Within MACE-MPA-0 (machine-learned potential), cubic LiNbRhTl [F-43m] is found to have an aggregate compressional wave velocity VP of 4.851 km s⁻¹, a transverse wave speed cT in a polycrystalline solid of 2.507 km s⁻¹ and a Debye temperature ΘD from the average sound velocity of 329.8 K.
cubic Ag2HfTeO6 [Fm-3m] was studied in PET-OMat-S+D3(BJ) (machine-learned potential), where its aggregate compressional wave velocity VP equals 5.934 km s⁻¹, its transverse wave speed cT in a polycrystalline solid equals 3.144 km s⁻¹ and its Debye temperature ΘD from the average sound velocity equals 449.4 K.
Within MACE-MPA-0 (machine-learned potential), cubic Ag3PSe4 [P-43m] is found to have an aggregate compressional wave velocity VP of 3.226 km s⁻¹, a transverse wave speed cT in a polycrystalline solid of 1.384 km s⁻¹ and a Debye temperature ΘD from the average sound velocity of 157.2 K.
Within r²SCAN, tetragonal TiNiCo2 [P4/mmm] (in the TiRhCo2 lattice) (remark: doubtful) is found to have an aggregate compressional wave velocity VP of 5.831 km s⁻¹, a transverse wave speed cT in a polycrystalline solid of 3.317 km s⁻¹ and a Debye temperature ΘD from the average sound velocity of 477.8 K.
Ca2ZnGe [Fm-3m] was studied in r²SCAN, where its aggregate compressional wave velocity VP equals 4.837 km s⁻¹, its transverse wave speed cT in a polycrystalline solid equals 2.995 km s⁻¹ and its Debye temperature ΘD from the average sound velocity equals 341.5 K.
Ir7In [Fm-3m] was studied in PBEsol, where its aggregate compressional wave velocity VP equals 5.297 km s⁻¹, its transverse wave speed cT in a polycrystalline solid equals 2.980 km s⁻¹ and its Debye temperature ΘD from the average sound velocity equals 403.9 K.
Heusler Co2FeIn [Fm-3m] was studied in PET-OMat-S (machine-learned potential), where its aggregate compressional wave velocity VP equals 5.097 km s⁻¹, its transverse wave speed cT in a polycrystalline solid equals 2.526 km s⁻¹ and its Debye temperature ΘD from the average sound velocity equals 356.1 K.
Within SevenNet-0 (machine-learned potential), cubic InAlS3 [Pm-3m] is found to have an aggregate compressional wave velocity VP of 4.651 km s⁻¹, a transverse wave speed cT in a polycrystalline solid of 1.551 km s⁻¹ and a Debye temperature ΘD from the average sound velocity of 191.1 K.